Simulation summary

LiTa₂NbO₈ (lithium tantalum niobium oxide) (Cm) was studied in r²SCAN+D3(BJ)-ATM, where its mean electronic relative permittivity equals 4.274 and its long-wavelength refractive index (mean over directions) equals 2.067.
Tl₂ZrCl₄IBr (Cm) was studied in DFT-PBEsol, where its mean electronic relative permittivity equals 4.555 and its long-wavelength refractive index (mean over directions) equals 2.134.